Simulation summary

Within SCAN, BaCa2PbO [P4/mmm] (remark: doubtful: it includes the strain energy of another functional's geometry) is found to have an energy of mixing from Ba3PbO and Ca3PbO in the Pm-3m structure of 110.0 meV/atom.

Within rVV10+SOC, ordered PbSe0.25S0.75 [Pm-3m] is found to have a bulk modulus of 53 GPa.

A nanosheet of Sn5ZnO6 [Pm] (1L) was studied in HSE06@PBE (remark: doubtful), where its ionization potential equals 5.80 eV.

Within LAK, neutral O at an interstitial site in MnSe [P-3m1] (cell size N_atoms = 36) is found to have a theoretical widest gap near the Fermi level of 0.354 eV and a theoretical gap between filled and empty levels of 0.354 eV. Experiment gives undoped MnSe (NaCl type, Fm-3m) a band gap of 2.5 eV.